DFT results

Within r2SCAN+SOC, the (100) surface of AlCsH₂ (Cmcm) (8.9 Å slab) (remark: doubtful: it includes the strain energy of another functional's geometry) is found to have a surface energy of 0.36 J m-2.